1. 4H-silicon carbide, C on the Si site adjacent to a C self-interstitial, 4H polytype, charge +1, spin 1/2, on the quasi-cubic site of Si, about Cs symmetry, nucleus: C with 1 C at 1.47 Å and 3 Si at 1.90 to 2.02 Å, 2.34 Å from the atom with the most spin: HSE06 ¹³C hyperfine tensor eigenvalue with the smallest absolute value 47.1 MHz, intermediate-magnitude principal value of the ¹³C hyperfine tensor 47.8 MHz, ¹³C hyperfine tensor eigenvalue with the largest absolute value 59.5 MHz, core-polarization contribution to the ¹³C isotropic hyperfine coupling constant -3.01 MHz
2. OH-functionalized Si(100)-(2×1) with one OH/H pair on each dimer, identically oriented throughout the row, reaction O-H* + AlMe2(OiPr) → O-AlMe(OiPr)* + CH4 (first ligand exchange), calculated in a cell of 1.18 square nanometers: rev-vdW-DF2//r2SCAN+rVV10 (remark: not checked against measurements) adsorption energy E$_{ads}$ of the reactant (negative = exothermic) -1.63 eV, energy of the separated products relative to the separated reactants -2.10 eV, reaction energy from separated reactants to separated products at the most favorable site found -2.49 eV, reaction energy from isolated reactants to adsorbed products (before desorption) -2.26 eV, desorption energy of the gas-phase product 0.16 eV